First-principles data

When a C atom (bonded to 2 H, C and S) of intact adsorbed EtSH on clean In$_{2}$O$_{3}$(111) (bixbyite, space group Ia-3) (coverage 0.56 per nm²) is calculated with r²SCAN+rVV10 (remark: at best metastable, as a reacted form is lower), the min. C-H bond distance is 1.09 Å, the longest C–H bond is 1.10 Å, the C-C bond distance is 1.52 Å, the carbon–sulfur bond length is 1.83 Å and the height above the topmost non-hydrogen atom of the adsorbate-free surface is 1.7 Å. When MoO$_{2}$Br$_{2}$* + SiH$_{3}$* -> MoO$_{2}$Br* + SiH$_{3}$Br* on Si-terminated Mo$_{5}$Si$_{3}$ (110) is calculated with optB88-vdW//rev-vdW-DF2 (remark: the same calculation in rev-vdW-DF2 missed its lab check; a much lower path may exist; further bonds break past the saddle), the E$_{a}$ relative to separately adsorbed reactants is 1.99 eV.